* monoclinic In5P3As2 in Cm, neutral missing P atom (VP) (site 2 of 3), 30-atom host supercell: LAK (remark: doubtful: the moment doesn't fit the electron count, so bands are partly filled on this k-mesh) total magnetic moment per cell 0.559 μ_B, maximum local spin moment 0.139 μ_B
* monoclinic SiGe5N8 in Pm, neutral missing Ge atom (VGe) (site 4 of 5), 42-atom host supercell: optB86b-vdW total magnetic moment per cell 4 μ_B, maximum local spin moment 0.665 μ_B
* GeSi2N4 in Pm, Sb substituting for Ge (site 1 of 2), 1 in 4: GGA-PBE total magnetic moment per cell 0.958 μ_B, maximum local spin moment 0.180 μ_B
* Ge2Si in C2/m, neutral Ge vacancy (next to 3 Ge and 1 Si), under +0.5% of biaxial strain in the (001) plane ({311} on the underlying cubic axes), 36-atom cell: GGA-PBE (remark: doubtful) total magnetic moment per cell 0.234 μ_B, maximum local spin moment 0.052 μ_B
* cubic perovskite strontium hafnium oxide, neutral missing Hf atom (VHf), 40-atom host supercell: GGA-PBE (remark: doubtful: the moment doesn't fit the electron count, so bands are partly filled on this k-mesh) total magnetic moment per cell 2.339 μ_B, maximum local spin moment 0.330 μ_B
* orthorhombic GaAlN2 in Pmn2_1, N-site C (CN) (next to 3 Al and 1 Ga), 1/16 substitution: PBEsol+D3(BJ) total magnetic moment per cell 1 μ_B, maximum local spin moment 0.406 μ_B
* 15R-zinc monosulfide in R3m, Zn-site Ga (GaZn) (site 4 of 5), 1/20 substitution: GGA-PBE (remark: doubtful: the moment doesn't fit the electron count, so bands are partly filled on this k-mesh) total magnetic moment per cell 0.577 μ_B, maximum local spin moment 0.169 μ_B
* triclinic Cd6Se5Te in P1, neutral missing Cd atom (VCd) (site 6 of 6), 24-atom host supercell: MS2 (remark: doubtful: the moment doesn't fit the electron count, so bands are partly filled on this k-mesh) total magnetic moment per cell 1.556 μ_B, maximum local spin moment 0.215 μ_B
* LiCNS in P63mc, Pb substituting for Li, 1 in 8: GGA-PBE (remark: doubtful) total magnetic moment per cell 0.111 μ_B, maximum local spin moment 0.008 μ_B
* orthorhombic MgZnO2 in Pmc2_1, neutral missing Mg atom (VMg), 32-atom host supercell: GGA-PBE total magnetic moment per cell 2 μ_B, maximum local spin moment 0.280 μ_B
* β-trisilicon tetranitride, N-site Ge (GeN) (site 2 of 2), 1/16 substitution: PBE+D3(BJ) (remark: doubtful) total magnetic moment per cell 0.333 μ_B, maximum local spin moment 0.054 μ_B
* ilmenite-type MnNiO3 in R-3, neutral Mn vacancy, 40-atom cell: r2SCAN+rVV10 total magnetic moment per cell 7 μ_B, maximum local spin moment 2.714 μ_B
* orthorhombic KSrCO3F in Amm2, Sr-site Bi (BiSr), +2% (11-20) epitaxial strain, dopant fraction 1/4: LDA total magnetic moment per cell 1 μ_B, maximum local spin moment 0.296 μ_B
* cubic AlIn3P4 in P-43m, neutral P self-interstitial (P(i)), 32-atom host supercell: r²SCAN total magnetic moment per cell 1 μ_B, maximum local spin moment 0.248 μ_B
* monoclinic W4S5Se3 in Pm, W-site In (InW) (site 3 of 4), 12.5% In doping: PBE+D3(BJ) total magnetic moment per cell 0.997 μ_B, maximum local spin moment 0.109 μ_B
* trigonal barium metaantimonate (BaSb2O6) in P-31m, neutral missing Sb atom (VSb), 27-atom host supercell: GGA-PBEsol total magnetic moment per cell 5 μ_B, maximum local spin moment 0.574 μ_B
* Sc4S3Se3, Pb substituting for Sc (next to 4 S and 2 Se) in a sheet, 1 in 8: HSE (remark: doubtful) total magnetic moment per cell 0.500 μ_B, maximum local spin moment 0.082 μ_B
* trigonal zinc germanium dinitride (ZnGeN2) in P3m1, Ge-site Sb (SbGe), 1/9 substitution: GGA-PBE (remark: doubtful) total magnetic moment per cell 0.102 μ_B, maximum local spin moment 0.011 μ_B
* trigonal Sn2SiGe3 in P3m1, neutral missing Sn atom (VSn) (site 1 of 4), 36-atom host supercell: revTPSS (remark: doubtful) total magnetic moment per cell 0.254 μ_B, maximum local spin moment 0.027 μ_B
* rhombohedral NaLiNb2O6 in R3, Nb-site Ti (TiNb) (site 1 of 2), 25% Ti doping: r²SCAN total magnetic moment per cell 1 μ_B, maximum local spin moment 0.172 μ_B
* hexagonal In2SeS in P-6m2, Se-site As (AsSe), 1/8 substitution: LDA (remark: doubtful: the moment doesn't fit the electron count, so bands are partly filled on this k-mesh) total magnetic moment per cell 0.551 μ_B, maximum local spin moment 0.111 μ_B
* monoclinic Cs2HgS2 in P2_1/c, Hg-site Ag (AgHg), 1/6 substitution: r²SCAN total magnetic moment per cell 1 μ_B, maximum local spin moment 0.228 μ_B
* Al4PAs2Sb in P3m1, neutral As vacancy (site 1 of 2), 32-atom cell: PBE+D3(BJ) (remark: doubtful) total magnetic moment per cell 0.140 μ_B, maximum local spin moment 0.007 μ_B
* trigonal Mg4AsBr3Cl2 in P31m, Br-site Se (SeBr), 1/9 substitution: LAK total magnetic moment per cell 1 μ_B, maximum local spin moment 0.301 μ_B
* hexagonal Ge3Si3N8 in P-6, Si-site Ga (GaSi), 1/6 substitution: LDA (remark: doubtful) total magnetic moment per cell 0.002 μ_B, maximum local spin moment 0.001 μ_B
* hexagonal WMoS2Te2 in P-6m2, S-site P (PS), 1/8 substitution: r2SCAN+rVV10 (remark: doubtful) total magnetic moment per cell 0.231 μ_B, maximum local spin moment 0.027 μ_B
* Cs2IBr in P4/mmm, Se substituting for Br, 1 in 8: GGA-PBEsol total magnetic moment per cell 0.997 μ_B
* hexagonal K2Be2AsP in P-6m2, neutral antisite Be on the As sublattice (BeAs), 24-atom host supercell: GGA-PBE (remark: doubtful) total magnetic moment per cell 0.913 μ_B, maximum local spin moment 0.090 μ_B
* rhombohedral Rb2Sn2O3 in R-3m, Rb-site Ca (CaRb) (site 1 of 2), 1/8 substitution: GGA-PBE (remark: doubtful) total magnetic moment per cell 0.249 μ_B, maximum local spin moment 0.030 μ_B
* rhombohedral Mg3Al2O6 in R3m, neutral missing Al atom (VAl) (6-fold site), 44-atom host supercell: revPBE+D3(BJ) total magnetic moment per cell 3 μ_B, maximum local spin moment 0.418 μ_B
* monoclinic Cs2MnTe2 in C2/c, Mn-site Fe (FeMn), 1/6 substitution: GGA-PBE total magnetic moment per cell 1 μ_B, maximum local spin moment 4.108 μ_B
* cubic Al3GaN4 in Pm-3m, neutral missing Ga atom (VGa), 32-atom host supercell: GGA-PBEsol (remark: doubtful: the moment doesn't fit the electron count, so bands are partly filled on this k-mesh) total magnetic moment per cell 0.812 μ_B, maximum local spin moment 0.064 μ_B